DFT results

crystal; symmetry; system; theory; remark; result
hexagonal AlS; P6_3/mmc; -; r²SCAN+rVV10; -; "vertical distance between the top and bottom atoms of a layer 4.69 Å; monolayer strain on release from the crystal 0.0 %; layer-to-layer distance in the crystal 7.95 Å; shortest interlayer contact 3.86 Å"
cubic V4MnSe8; F-43m; (100)-oriented surface, terminated by 2 Se, with 2 Se and 2 V beneath; r²SCAN; -; vertical relaxation of surface selenium (negative towards the centre of the slab) 0.16 Å
orthorhombic GaNdBaO4; P2_12_12_1; gallium antisite on the neodymium site (Ga_Nd), under the most favorable growth conditions for the defect; r²SCAN with HSE06 band edges; -; ΔH_f (E_F = E_VBM + E_g/2) 2.64 eV
cubic SnSc3B; Pm-3m; neutral tin vacancy defect (Vac_Sn), Sn-rich; r²SCAN; -; E_form 4.5 eV
Ni2GeSi; Pmn21; (010) surface, ending in Ge over 2 Ni; r²SCAN; -; vertical relaxation of surface germanium (negative towards the centre of the slab) -0.05 Å
monoclinic Ca4LaO10B3; Cm; fluorine-on-oxygen substitution (F_O), position 2a, x/a = 0.17, y/b = 0, z/c = 0.08; r²SCAN with HSE06 band edges; -; "zero-phonon energy for hole capture at a centre of charge 0 5.14 eV; E_rel (h⁺ capture at q = 0) 1.33 eV; mean phonon energy E_ph for capture of a hole by the 0 charge state 60 meV; classical energy barrier for hole capture by multiphonon emission at charge 0 2.73 eV; E_em (radiative h⁺ capture, initial charge 0) 3.81 eV; emission FWHM at 300 K for hole capture in charge state 0 0.73 eV"
trigonal NiZnSrF6; P-31c; (10-10)-oriented surface, terminated by Zn (out of ZnNi), with half a layer of F, half a layer of F, Ni (out of ZnNi) and Sr2F4 beneath, from the bulk band edges; r²SCAN+U; -; electron affinity (EA) 2.1 eV
triclinic C10H13O11Pr; P-1; (010)-oriented surface, terminated by 2 H (out of H3O), with HO (out of H3O) and CH3 beneath, from the bulk band edges; r²SCAN+rVV10; 4f levels left out; ionization potential 6.1 eV
orthorhombic Cu2Sr2O5; Pbam; dilute solid solution of aluminum; r²SCAN; "it replaces Cu; with a chemical potential of -0.94 eV for the replaced atom"; dissolution energy from the elemental solute -7.02 eV
CsAuF6; R-3; (10-10) surface, ending in F over half a plane of F and F, from the bulk band edges; HSE; -; ionization potential 10.5 eV
cubic CoBiSe; P2_13; interstitial hydrogen (H_i), under the most favorable growth conditions for the defect; r²SCAN with HSE06 band edges; -; ΔH_f (E_F = E_VBM + E_g/2) 1.06 eV
orthorhombic Ru2DySiC; Cmcm; (100)-oriented surface, Ru2DySiC-terminated, with Ru2DySiC beneath; r²SCAN; -; surface energy 2.3 J/m²